First-principles data

Ni3Sn-type Ni3In (pressure: 4 GPa) was studied in DFT (LDA), where its magnetic moment equals 0.08 Bohr magnetons per atom.
CrHfCN (space group Fdd2, #43) was studied in MACE-MPA-0 (machine-learned potential), where its volume per atom equals 10.4 Å³/atom.
Mn2Fe3Co2Pt (space group C2/m, #12) (+3.6% strain applied along the [001] axis) was studied in DFT-r2SCAN, where its magnetic moment equals 2.49 Bohr magnetons per atom.
CS14 (space group R-3m, #166) was studied in r²SCAN+D4, where its electron effective mass equals 0.58 mₑ.
Within DFT-r2SCAN, In2Al4As5Sb (space group P3m1, #156) is found to have a volume per atom of 25.7 Å³/atom.
W2Pt4Ni3 (space group C2/m, #12) (+2.4% strain applied along the [100] axis) was studied in rMS-RPBEl, where its N(E) within ~0.2 eV of E_F equals 0.466 states/eV per atom.
BaAg2CuF8 (space group I-4, #82) was studied in MS1, where its magnetic moment equals 0.08 Bohr magnetons per atom.
Within WC, Y2S2Te (space group I4/mmm, #139) is found to have a reciprocal of the direction-averaged inverse hole effective mass of 0.436 mₑ.